First-principles data

crystal	space group	system	theory	remark	result	measured
As₂GaIn₂Sb	P3m1	neutral gallium on the indium site (GaIn) (site 1 of 4), 48-site supercell, all Δμ = 0 relative to the elemental phases	BLYP	doubtful: it includes the strain energy of another functional's geometry	defect formation energy -0.22 eV	-
In₂MoO₆	P4₂/mnm	(0 0 1)-oriented surface, d_slab = 19.3 Å	DFT (PBEsol)	-	IP 4.52 eV	-
MgCu2-type W₂Zr	-	scandium dopant on a zirconium site (ScZr), with 12.5% scandium	r2SCAN meta-GGA	-	unit-cell parameter a 7.633 Å; mean distance between the dopant and its 16 nearest neighbours 3.198 Å; volume change per atom -0.107 %	-
CN₂Ti₃	P-3m1	(10-10)-oriented surface, d_slab = 7.9 Å	DFT (PBE)	-	workfunction 3.90 eV	-
wurtzite CdS	-	(10-10)-oriented surface, d_slab = 10.9 Å	DFT (PBE)	-	electron affinity (EA) 4.52 eV	CdS (P63mc): electron affinity = 4.5 eV (n-type)
AsNb₄P₃	Pmm2	neutral missing niobium atom (VNb) (site 1 of 4), 32 atoms per supercell	r2SCAN meta-GGA	-	N(E) within ~0.4 eV of E_F 0.422 states/eV per atom	-
H₆MgSr₂	P-3m1	-	PBE+D3(BJ)	-	theoretical band-gap energy 2.75 eV	-
Cd2SSe	P-4m2	neutral S-on-Se antisite, 32-atom cell, from the pure elements	DFT (PBEsol)	-	defect formation energy -0.15 eV	-